Simulation summary

crystal & symmetry & method & energy of formation [eV/atom] \\
\hline
GeNb$_{2}$O$_{6}$ & C2/c, no. 15 & r2SCAN & -2.53 \\
tetragonal praseodymium orthovanadate & I4$_{1}$/amd, no. 141 & r2SCAN & -3.23 \\